First-principles data

formula  symmetry  functional  result  lab value
C₁₄H₁₄Cl₂N₂O₄Zn  C2/c, No. 15  r²SCAN+rVV10  cell volume per atom 11 Å^3/atom  -
C₃₄H₄₂Si₄  P-1, No. 2  r²SCAN+rVV10  average Bader charge of Si 2.96 e; average Bader charge of C -0.39 e; average Bader charge of H 0.03 e  -
Sc2PtCu  Fm-3m  r2SCAN  interband contribution to ε2 at 3 eV 4.3; interband contribution to ε2 at 5 eV 11  -
NbPd₄Pt₄  I4/mmm, No. 139  r2SCAN  unscreened Drude plasma energy 5.08 eV; minimum unscreened plasma energy over polarizations 4.49 eV; plasmonic figure of merit −ε′/ε″ at 633 nm 0.11; solar-weighted absorptance of an optically thick sample 32 %; T_vis of a 10 nm film 12 %; hyperbolic window width 0.00 eV  -
KU₂Se₆  Immm, No. 71  r²SCAN+rVV10  optical dielectric constant (real part, 633 nm) 3.6; ε″(633 nm) 4.5  -
Fe₂Ni₂Cu  C2/m, No. 12  r2SCAN  elastic stiffness constant C46 -5.7 GPa  -
Ba6BiPo2I3  C2/m  r²SCAN+rVV10  principal component of the electric field gradient at the bismuth site 7.41 ×10²¹ V/m²; η of the EFG at Bi 0.05; Bi quadrupolar coupling constant CQ (absolute value) 75.6 MHz; highest Bi NQR frequency 12.6 MHz; principal component of the electric field gradient at the polonium site 8.07 ×10²¹ V/m²; η of the EFG at Po 0.02  -
2H-MoSe2  P63/mmc  HSE06  theoretical E_gap 1.4 eV  band gap = 1.1 eV (n-type)